compound, space group, system, functional, WF [eV]
RhPd2 intermetallic, -, "(0001) thin film, ~14 Å slab cut parallel to the {111} planes of the cubic parent structure", PBEsol, 5.2
Pt2Ni, P-3m1, "(0001) surface, 19.4 Å film", PBEsol, 5.5
FeB-type HfSi, Pnma, "(100) surface, 13.7 Å film", PBEsol, 2.8
CuAl3, Pm-3m, "(111) surface, 6.7 Å film", r2SCAN+rVV10, 4.2